Simulation summary

| compound | space group | system | method | remark | result |
|---|---|---|---|---|---|
| ZnGaInO₄ | P2/m, no. 10 | V_Ga center, Ga/Zn row ordering, q = -3 | r2SCAN | such values missed their lab check | initial-state O 1s ΔBE referenced to the defect-free host (1 atom, distance to defect center 2.1 Å, algebraic minimum over 2 nonequivalent sites at that distance) -2.09 eV; initial-state O 1s core-level binding energy shift relative to the pristine crystal for an atom 2.1 Å from the defect center (higher value of 2 inequivalent site types at that distance) -1.90 eV; O 1s ΔBE (initial state, defective minus perfect crystal, 2-atom average at 2.2 Å from the defect center) -2.12 eV; initial-state O 1s BE shift vs. pristine bulk (one atom, 2.7 Å from defect center) -1.53 eV |
| PF₃* -> PF₂* + F* on RhSi(011) with the MnP structure, Si-terminated, in the b < a < c setting | - | - | r²SCAN+rVV10//rev-vdW-DF2 | not checked against measurements | reaction energy E_rxn, non-interacting separate adsorbates -0.85 eV |